Simulation summary

formula	symmetry	theory	intrinsic carrier concentration ni at T = 600 K [cm⁻³]
Sc4O4Se3	Amm2	HSE06 with spin–orbit coupling	1.6e+14